Calculated properties

With r2SCAN+U, we obtain for NbVO4 (P2/c) a me* of 4.00 m0.